Task: estimate the r²SCAN+rVV10 result for Cd3Te2Se [Cc].
Answer: CBM effective mass 0.10 m_e